Calculations on BaSr2Mg (P4mm) with r2SCAN+SOC yield a N(E) within ~0.4 eV of E_F of 1.130 states/eV per atom.
With DFT-r2SCAN, we obtain for F_{O} (next to 1 Ga and 3 Sn) in CuSn2GaO4 (C2/m) (1-in-16 replacement) a lattice parameter a of 11.89 Å, a cell length b of 3.171 Å, a c of 6.113 Å, a ⟨d⟩ from the doped site to its 4 NNs of 2.344 Å and a ΔV/V (per-atom volumes) of -0.816 %.
With DFT-HSE06, we obtain for Au_{Cr} in rocksalt chromium nitride (1-in-16 replacement) (remark: not the ground state; doubtful: the cell isn't fully relaxed) a substitution energy of 6.88 eV.
With PBEsol+D3, we obtain for a 2D sheet of AsSeCl (C2/m) (thickness of 2 layers) an ionization potential (IP) of 5.74 eV.
With DFT-PBEsol, we obtain for CaAuAl (P-62m) an atomic volume of 20.8 Å³ per atom.
Calculations on a neutral Sb vacancy in BaAuSb (P63/mmc) (24-atom cell, from the pure elements) with AM05 (remark: doubtful: it includes the strain energy of another functional's geometry) yield an E_form of 2.63 eV.
With M06-SX, we obtain for Ag2TlInS4 (I-4) an electron effective mass of 0.13 m0.
Calculations on a neutral Sc vacancy (next to 8 Pd and 6 Sc) in Sc4Pd3Zn (P4/mmm) (32-atom cell, from the pure elements) with DFT-PBEsol yield an E_form of 2.44 eV.
Calculations on Sb_{Sn} in Ag6InSn (P-6m2) (1-in-6 replacement) with DFT-r2SCAN yield a lattice parameter a of 5.997 Å, a c of 4.789 Å, a ⟨d⟩ from the doped site to its 12 NNs of 3.011 Å and a ΔV/V (per-atom volumes) of 0.293 %.
With DFT-HSE06, we obtain for Y_{Sr} in SrGaSi (I4_1md) (1-in-10 replacement) a substitution energy of -0.84 eV.
With DFT-PBEsol, we obtain for P_{As} in YPdAs (P4/nmm) (1-in-8 replacement) a N(E) within ~0.4 eV of E_F of 0.172 states/eV per atom.
With r2SCAN+rVV10, we obtain for a 2D sheet of Hf2S3Se (Pm) (1 layer thick) (remark: doubtful) an electron effective mass of 0.41 m0.
Calculations on Pb_{Sb} in TiNb2Sb (P4_2/mmc) (1-in-8 replacement) with optPBE-vdW (remark: doubtful: it includes the strain energy of another functional's geometry) yield a substitution energy of 1.38 eV.
Calculations on Ti4BiSb3 (R3) with PET-MAD-S 1.6 (machine-learned potential) yield an atomic volume of 20.3 Å³ per atom.
With PBE0, we obtain for Fe2Te3Se (Pm) a calculated widest DOS gap near the Fermi level E_F of 1.876 eV and a calculated E_gap (HOMO-LUMO) of 1.876 eV.
With DFT-HSE06, we obtain for Bi4S3Se3 (Pmc2_1) a calculated E_g (direct) of 1.648 eV.
Calculations on a neutral Si vacancy (next to 5 Si, 2 Ta and 3 W) in TaWSi4 (C2/m) (36-atom cell) with BLYP yield a N(E) within ~0.4 eV of E_F of 0.336 states/eV per atom.
Calculations on La2Pd6P (R-3m) with OFR2 yield a N(E) within ~0.2 eV of E_F of 0.559 states/eV per atom.
With r2SCAN+rVV10, we obtain for Fe2P2O7 (C2/m) a maximum site-projected spin moment of 3.690 Bohr magnetons.
With r2SCAN+D3(BJ), we obtain for neutral Ag_{Sr} in Sr2AgAuO4 (C2/m) (24-atom host supercell, chemical potentials taken from the elemental phases) (remark: doubtful: it includes the strain energy of another functional's geometry) an E_form of 6.97 eV.
With DFT-PBEsol, we obtain for the (11-20) surface of Co4NiCu2 (R-3m) (3.7 Å film) a work function Φ of 4.49 eV.
With optB88-vdW, we obtain for a 2D sheet of Hf2TiSnS8 (C2/m) (thickness of 2 layers) a cleavage energy E_cl of 0.42 J/m².
With DFT-HSE06, we obtain for the (1 0 0) face of Li3NbO4 (lithium orthoniobate) (I4/mmm) (8.2 Å thick layer) an ionization potential (IP) of 7.17 eV.
With DFT (LDA), we obtain for neutral O_{i} in LiPdH (P4/mmm) (48-atom host supercell, chemical potentials taken from the elemental phases) (remark: doubtful: it includes the strain energy of another functional's geometry) an E_form of -2.72 eV.
Calculations on the (001) surface of CoPTe (P213) (5.8 Å film) with WC (remark: doubtful: the gap is so narrow that the bands may be crossed or inverted) yield a calculated band gap of 0.13 eV.
Calculations on the (010) surface of NbWMo4 (Cmm2) (8.9 Å film) with HSE12s+SOC yield a N(E) within ~0.2 eV of E_F of 0.656 states/eV per atom.
With DFT-r2SCAN, we obtain for Al_{Si} in Ge5Si (P31m) (1-in-6 replacement) a lattice parameter a of 6.881 Å, a c of 6.563 Å, a ⟨d⟩ from the doped site to its 4 NNs of 2.440 Å and a ΔV/V (per-atom volumes) of 0.651 %.
With DFT-PBEsol, we obtain for neutral O_{i} in Fe4PtNi3 (Pmma) (32-atom simulation cell) a greatest distance moved by any host atom of 0.331 Å.
With DFT-PBEsol, we obtain for the Sr6Pt2Pd(10-10) surface (P-31m) (12.7 Å thick layer) (remark: doubtful) a N(E) within ~0.2 eV of E_F of 0.460 states/eV per atom.
Calculations on Y_{Ba} in BaSrSi (Pnma) (1-in-8 replacement) with WC (remark: doubtful: the moment doesn't fit the electron count, so bands are partly filled on this k-mesh) yield a net spin magnetisation per cell of 0.629 Bohr magnetons and a maximum site-projected spin moment of 0.068 Bohr magnetons.
Calculations on La_{Nb} in rhombohedral lithium niobate (R3c) (1-in-8 replacement) with DFT-PBEsol yield a substitution energy of 4.40 eV.
With r2SCAN+rVV10, we obtain for Al substituting for Fe in FeB2O4 (C2/c) (1 in 4) (remark: not the ground state) a net spin magnetisation per cell of 11 Bohr magnetons and a maximum site-projected spin moment of 3.394 Bohr magnetons.